First-principles data

surface reaction CHCHCHCHCH(ads) → CHCHCCHCH(ads) + H(ads) on C49-TiSi2(021) with Si termination (lattice parameters a < c < b) by rev-vdW-DF2 (remark: not checked against measurements) => reaction energy for separately adsorbed reactants and products -0.90 eV
reaction Al(Me-amd)(CH3)* → Al(CH3)* + Me-amd* on Al-terminated θ-CuAl2(001), Me-amd: N,N'-dimethylacetamidinate by rev-vdW-DF2 (remark: this method puts whole depositions too far uphill) => reaction energy for separately adsorbed reactants and products 0.30 eV
clean Cu(111), reaction Hf(NMe2)4 → C8H23HfN4* + H* (by C-H scission; Hf(NMe2)4 = tetrakis(dimethylamido)hafnium) at a full inhibitor layer of trichloro(propyl)silane (bound by Si(nPr)Cl3 → SiC3H7Cl2* + Cl*; 2.0 per nm²), supercell area of 1.48 nm² by r²SCAN+rVV10 (remark: not checked against measurements; the inhibitors move aside, over an unknown barrier) => E(adsorbed products) − E(separated reactants) -0.74 eV
chain-C6(ad) → CCCC(ad) + C2(ad) on ruthenium (10-15), chain-C6: a chain of bare carbon atoms by r²SCAN+rVV10//rev-vdW-DF2 (remark: not checked against measurements) => reaction energy for separately adsorbed reactants and products -0.83 eV
methylated amorphous SiO2 (a model of SiOCH), with 2.8 Si-CH3 and 1.4 OH per nm², carrying the product of O-H* + Ru(C6H6)(chd) → O-Ru(C6H6)(chd·H)*, reaction Ru(C6H6)(chd·H)* + H2 → Ru(chd·H)(H2)* + C6H6 (with further changes of bonds), 1.45 nm² cell by ωB97M-V//r²SCAN+rVV10 (remark: not checked against measurements; one patch of a glass that a learned potential made; other bonds change too; the slab may have a lower form) => E(adsorbed products) − E(separated reactants) 0.75 eV, E(separated products) − E(separated reactants) 1.36 eV, desorption energy E_des of the gas-phase product 0.60 eV
Al–F bond scission of AlF* to Al* + F* over Mo(110) by RPBE//rev-vdW-DF2 (remark: this method puts whole depositions too far uphill) => reaction energy for separately adsorbed reactants and products 0.95 eV
decomposition of adsorbed CCO to adsorbed CO and adsorbed atomic carbon on the Ir(111) surface by r²SCAN+rVV10//rev-vdW-DF2 (remark: not checked against measurements) => reaction energy for separately adsorbed reactants and products -0.99 eV
N2* ⟶ 2 N* on Al3Ta(110) with Al termination by RPBE//rev-vdW-DF2 (remark: not checked against measurements) => reaction energy for separately adsorbed reactants and products -1.49 eV
reaction Si3H8* + Cl* → SiH3SiH2SiH2* + HCl* on Ni/Si-terminated NiSi(010) (axes b < a < c) by optB88-vdW//rev-vdW-DF2 (remark: not checked against measurements; an adsorbate has partly split) => reaction energy for separately adsorbed reactants and products 1.08 eV
amorphous Ta2O5 with 4.7 OH per nm², reaction Mo(NMe2)4 → Mo(NMe2)3* + NMe2* (with one of the surface's OH2 pulled off it and onto the Mo in the product's settled form; Mo(NMe2)4 = tetrakis(dimethylamido)molybdenum), 1.27 nm² cell by HSE06-D3(BJ)//r²SCAN+rVV10 (remark: not checked against measurements; one patch of a glass that a learned potential made; the slab has a lower form) => reaction energy with the products still adsorbed and the surface annealed, referenced to the separated reactants -1.58 eV
HCN_ad → CH_ad + N_ad on TiN(100) (mixed N and Ti termination) by optB88-vdW//rev-vdW-DF2 (remark: not checked against measurements) => reaction energy for separately adsorbed reactants and products 1.84 eV
reaction AlH(N(CH3)2)2* → Al(N(CH3)2)2* + H* on Al-terminated RuAl(100) by optB88-vdW//rev-vdW-DF2 (remark: this method puts whole depositions too far uphill) => reaction energy for separately adsorbed reactants and products 0.93 eV
elementary step HN(CH3)2* + * → CH3NHCH2* + H* on Rh(111) by r²SCAN+rVV10//rev-vdW-DF2 (remark: not checked against measurements; the slab's lower magnetic state isn't used) => reaction energy for separately adsorbed reactants and products -0.22 eV
amorphous HfO2 with 6.7 OH/nm², reaction GaMe3 → GaMe2* + Me* (GaMe3 = trimethylgallium), supercell area of 1.19 nm² by r²SCAN+rVV10 (remark: not checked against measurements; one patch of a glass that a learned potential made) => E(adsorbed products) − E(separated reactants) -0.90 eV
the reaction TiF4* + AlCl2* → AlCl2F* + TiF3* on Al-terminated Al3Ti(110) by optB88-vdW//rev-vdW-DF2 (remark: this method puts whole depositions too far uphill) => reaction energy for separately adsorbed reactants and products 0.39 eV
non-crystalline Si2N2O, reaction Si-O + HCl → Si-Cl + H-O of one molecule with one Si-O bond, for cleavage of one 1.63 Å bond chosen for its low transition- and final-state energies, with attack on Si bound to 3 O and 1 N, the leaving O bridging 2 Si at 120° by r²SCAN+rVV10 (remark: this method missed its lab check on reaction energies; a learned potential made the glass; the attacked bond doesn't fully break) => E(product) − E(empty glass) − E(free molecule) -0.33 eV
reaction Ru(Me-amd)* + H* → Ru* + HMe-amd* on Ru/Si-terminated CsCl-type RuSi(110), HMe-amd: N,N'-dimethylacetamidine, Me-amd: N,N'-dimethylacetamidinate by rev-vdW-DF2 (remark: this method puts whole depositions too far uphill) => reaction energy for separately adsorbed reactants and products 0.59 eV
the reaction SiH2Cl* → SiHCl* + H* on Si-terminated NiSi2(111) by r²SCAN+rVV10//rev-vdW-DF2 (remark: not checked against measurements) => reaction energy for separately adsorbed reactants and products 0.06 eV
a-Si3N4 with an areal density of 4.3 per nm² for NH2 and 4.3 per nm² for NH, reaction N-H* + RuCp2 → N-Ru(C5H5)* + CpH (RuCp2 = bis(cyclopentadienyl)ruthenium), supercell area of 1.16 nm² by ωB97M-V//r²SCAN+rVV10 (remark: not checked against measurements; its edge-sharing tetrahedra may be unusually reactive; one patch of a glass that a learned potential made; the slab has a lower form) => E(adsorbed products) − E(separated reactants) 1.21 eV, E(separated products) − E(separated reactants) 2.05 eV, desorption energy E_des of the gas-phase product 0.84 eV
otherwise clean Si0.5Ge0.5(001)-(2×1) strained to the Si lattice constant (−2.0%), reaction Cl* + H* → HCl(g) (recombinative desorption) at neighbouring atoms of two dimers in one row (Ge-Cl and Ge-H), surface supercell of 2.36 nm² by r²SCAN+rVV10 (remark: not checked against measurements; one random arrangement of the alloy) => reaction energy with products at infinite separation 1.73 eV, E_rxn, adsorbed final state, no desorption 1.29 eV, desorption energy E_des (gaseous product) 0.43 eV
reaction Ta(N(CH3)2)2(NH)* → Ta(N(CH3)2)2* + NH* on N-terminated ε-TaN(10-11) by rev-vdW-DF2 (remark: this method puts whole depositions too far uphill) => reaction energy for separately adsorbed reactants and products 0.48 eV
otherwise H-covered 4H-SiC(11-20), reaction SiH2(g) → SiH2* (addition to dangling bonds; one Si atom bonds to the bare site) at a bare Si atom, a neighbouring C bears H, 1.07 nm² cell by RPBE//r²SCAN+rVV10 (remark: not checked against measurements; a structure isn't fully relaxed) => reaction energy relative to the separated reactants -2.04 eV
clean W(110), reaction [S]* + HfCpCl3 → Cl* + [S]Hf(C5H5)Cl2* (HfCpCl3 = trichloro(cyclopentadienyl)hafnium) at a full inhibitor layer of butanethiol (bound by BuSH → C4H9* + S* + ½ H2; 2.7 per nm²), supercell area of 1.48 nm² by optB88-vdW//r²SCAN+rVV10 (remark: not checked against measurements) => E(adsorbed products) − E(separated reactants) -0.50 eV
SiClI3* → SiI3* + Cl* on the Si-terminated tetragonal MoSi2(112) surface by RPBE//rev-vdW-DF2 (remark: not checked against measurements; an adsorbate has partly split) => reaction energy for separately adsorbed reactants and products -0.58 eV
borophosphosilicate glass with three B and two P to 14 Si (modelled as Si28B6P4O75), reaction Si-O + H2 → Si-H + H-O of one molecule with one Si-O bond, mean over 3 typical bonds by r²SCAN on r²SCAN+rVV10 geometries (remark: the same calculation in r2SCAN+rVV10 missed its lab check on reaction energies; the glass is a bond-switching model) => E(product) − E(empty glass) − E(free molecule) 1.44 eV
CH3CH(CH2)CH3 detachment on Al/Sc-terminated Al3Sc(111) (Al(CH3CH(CH2)CH3)(acac) → Al(acac) + CH3CH(CH2)CH3, all species adsorbed), acac: acetylacetonate by RPBE//rev-vdW-DF2 (remark: this method puts whole depositions too far uphill) => reaction energy for separately adsorbed reactants and products -0.11 eV
amorphous Al2O3 with 7.2 OH/nm², reaction [C2H5O]* + Mo(cht)(CO)3 → [C2H5O]Mo(cht)(CO)2* + CO (Mo(cht)(CO)3 = tricarbonyl(cycloheptatriene)molybdenum) at a full inhibitor layer of ethanol (bound by EtOH + OH* → C2H5O* + H2O; 5.4 per nm²), supercell area of 1.11 nm² by r²SCAN+rVV10 (remark: not checked against measurements; one patch of a glass that a learned potential made; the separated products may be too high; the slab has a lower form) => E(separated products) − E(separated reactants) 1.42 eV